We ran DFT (r2SCAN) on La2AgAu2 in P4/mbm and found that its width of the photon-energy range with hyperbolic dispersion is 0.00 eV and its ⟨ε2^inter⟩ (800–2500 nm) is 35.

When CaICl in Pnma is calculated with r²SCAN+rVV10, the magnitude of the I quadrupole coupling constant is 33.2 MHz, the highest ν_NQR(I) is 9.53 MHz, the EFG tensor eigenvalue Vzz for Cl is -2.25 ×10²¹ V/m², the η of the EFG at Cl is 0.37, the magnitude of the Cl quadrupole coupling constant is 4.45 MHz and the highest ν_NQR(Cl) is 2.28 MHz.